Calculated properties

crystal  symmetry  theory  calculated band gap [eV]
orthorhombic Ti2As  Pnma, #62  DFT (PBEsol)  0.0